{"compound": "ferroelectric lithium niobate", "system": "Pt_Nb, 1 of 8 replaced", "method": "DFT-PBEsol", "total magnetization of the cell [Bohr magnetons]": 0.999, "maximum spin magnetic moment on a single atom [Bohr magnetons]": 0.350}
{"compound": "magnesium tetraboride (MgB4)", "space_group": "#62", "system": "Bi_Mg, 1 of 8 replaced", "method": "MACE-MPA-0 (machine-learned potential)", "substitutional energy [eV]": 3.34}
{"compound": "AlAu2Hf", "space_group": "#225", "system": "Zn_Au, 1 of 16 replaced", "method": "DFT-PBEsol", "N(E) within ~0.4 eV of EF [states/eV per atom]": 0.319}
{"compound": "Zn2Pd3Ti(110) surface", "space_group": "#123", "system": "8.1 Å slab", "method": "PBEsol+DMFT", "highest long-lived on-site d-electron moment in the paramagnetic (PM) phase [Bohr magnetons]": 0.773, "largest instantaneous d-electron local moment [Bohr magnetons]": 1.792, "quasiparticle mass enhancement factor m*/mb": 1.386}
{"compound": "Au3TiMg2(110) surface", "space_group": "#123", "system": "6.7 Å slab", "method": "DFT-HSE06", "remark": "doubtful", "degree of spin polarisation around EF [%]": -4.38}
{"compound": "RhInO3 perovskite(100) surface", "system": "8.1 Å slab", "method": "DFT-PBEsol", "computed band gap Eg [eV]": 0.20}
{"compound": "YLiS2(100) surface", "space_group": "#141", "system": "10.8 Å slab", "method": "HISS", "conduction band minimum below the vacuum level [eV]": 2.81}
{"compound": "HgSbP", "space_group": "P3m1", "system": "(11-20) surface, 7.7 Å film", "method": "DFT-PBEsol", "computed band gap Eg [eV]": 0.40}
{"compound": "Zn5SSe3Te", "space_group": "#160", "method": "DFT-PBEsol", "computed smallest valence-to-conduction band gap at the same k-point [eV]": 0.328}
{"compound": "Al5Cu2Ag", "space_group": "#8", "system": "Ge_Al (next to 3 Ag, 5 Al and 5 Cu), 1 of 15 replaced", "method": "DFT-r2SCAN", "lattice constant a [Å]": 8.920, "lattice constant b [Å]": 2.842, "unit cell dimension c [Å]": 9.533, "⟨d⟩ from the doped site to its 13 NNs [Å]": 2.821, "lattice volume change on a per-atom basis [%]": 0.683}
{"compound": "In7CdP4As3Sb", "space_group": "#1", "system": "pair in the close arrangement", "method": "r2SCAN+SOC", "remark": "doubtful: it includes the strain energy of another functional's geometry", "E_int of the pair (< 0 for attraction) [eV]": 0.343}
{"compound": "Sc12InAl3", "space_group": "P4/mmm", "method": "DFT-HSE06", "N(E) within ~0.4 eV of EF [states/eV per atom]": 1.103}
{"compound": "Al3Ni2Ru", "space_group": "#123", "method": "DFT-r2SCAN", "V/N [Å³ per atom]": 12.3}
{"compound": "AgPdPtB(11-20) surface", "space_group": "#160", "system": "9.2 Å slab", "method": "MGGAC", "N(E) within ~0.2 eV of EF [states/eV per atom]": 0.291}
{"compound": "sodium hexachloropalladate(IV) (Na2PdCl6)", "space_group": "#148", "system": "atomically thin sheet, 2 ML", "method": "HSE06+D3", "⟨dNN⟩ [Å]": 2.419, "thickness d from the bottommost to the topmost atom [Å]": 8.241, "mean interlayer distance [Å]": 5.543}
{"compound": "monocalcium aluminate (CaAl2O4)", "space_group": "#11", "system": "Pb_Al (site 1 of 2), 1 of 8 replaced", "method": "AM05", "computed occupied-unoccupied gap [eV]": 0.000}
{"compound": "NiSrSiN(100) surface", "space_group": "#129", "system": "3.7 Å slab", "method": "DFT-HSE06", "remark": "doubtful: it includes the strain energy of another functional's geometry", "surface energy σ [J m⁻²]": 1.17}
{"compound": "ZnNaCsS2", "system": "slab model of the (001) surface, roughly 8 angstroms thick, using the ordered phase's crystallographic axes, outermost sulfur atoms replaced by selenium", "method": "DFT-HSE06", "ionization energy [eV]": 5.08}
{"compound": "PbZr2Sr2BaO9", "space_group": "#156", "method": "MACE-MPA-0 (machine-learned potential)", "ΔHf [eV/atom]": -2.84}
{"compound": "Zn3Au2Ni", "system": "slab model of the (101) surface, roughly 9 angstroms thick, using the ordered phase's crystallographic axes, outermost gold atoms replaced by silver", "method": "DFT-PBEsol", "⟨dNN⟩ [Å]": 2.516, "thickness d from the bottommost to the topmost atom [Å]": 7.421, "nearest-neighbor distance between a substituted site and the rest of the film [Å]": 2.638}
{"compound": "AlIn3As2Sb2", "space_group": "#8", "system": "Te_Sb (site 3 of 4), 1 of 8 replaced", "method": "DFT-r2SCAN", "lattice constant a [Å]": 28.83, "lattice constant b [Å]": 4.439, "unit cell dimension c [Å]": 7.681, "⟨d⟩ from the doped site to its 4 NNs [Å]": 2.873, "lattice volume change on a per-atom basis [%]": 1.143}
{"compound": "CdAg2SiS4(100) surface", "space_group": "#121", "system": "8.3 Å slab", "method": "DFT (LDA)", "conduction band minimum below the vacuum level [eV]": 5.62}
{"compound": "tricopper silicide (Cu3Si)", "space_group": "#194", "system": "(0001) surface plane, 10.2 Å slab", "method": "DFT (LDA)", "remark": "doubtful: it includes the strain energy of another functional's geometry", "surface energy σ [J m⁻²]": 1.50}
{"compound": "Sc6O5(010) surface", "space_group": "#12", "system": "9.4 Å slab", "method": "DFT-HSE06", "remark": "doubtful: it includes the strain energy of another functional's geometry", "surface energy σ [J m⁻²]": 1.40}
{"compound": "Pd4Te(101) surface", "space_group": "#114", "system": "7.9 Å slab", "method": "vdW-DF3-opt1", "N(E) within ~0.2 eV of EF [states/eV per atom]": 0.791}
{"compound": "HfSbTe4", "space_group": "C2/m", "method": "HSE06+D3(BJ)", "computed band gap Eg [eV]": 0.00}
{"compound": "Co2Pt5Ni3", "space_group": "C2/m", "method": "PBEsol+DMFT", "computed band gap Eg [eV]": 0.00}
{"compound": "Zr4PbSr3Se12", "space_group": "#6", "method": "DFT-PBEsol", "V/N [Å³ per atom]": 24.9}
{"compound": "PdRbCsSe2(010) surface", "space_group": "#44", "system": "15.2 Å slab", "method": "DFT-HSE06", "computed band gap Eg [eV]": 1.43}
{"compound": "La2OSe2", "space_group": "#36", "method": "PBEsol+D3(BJ)", "computed band gap Eg [eV]": 1.80}
{"compound": "silver indium selenide (AgInSe2)", "space_group": "#166", "system": "Pt_Ag, 1 of 7 replaced", "method": "DFT-PBEsol", "lattice constant a [Å]": 3.951, "unit cell dimension c [Å]": 19.19, "⟨d⟩ from the doped site to its 6 NNs [Å]": 2.579, "lattice volume change on a per-atom basis [%]": -0.227}
{"compound": "Al8Mo2Nb(100) surface", "space_group": "#12", "system": "4.5 Å slab", "method": "DFT-r2SCAN", "surface energy σ [J m⁻²]": 2.17}